Computed values

The (201) surface of ZrNbSi (Pnma) was studied in r2SCAN, where its work function φ equals 3.9 eV.
Within r2SCAN, a Zr$_{3}$O$_{2}$(10$\bar{1}$1) slab (R$\bar{3}$c, #167) is found to have a work function φ of 2.9 eV.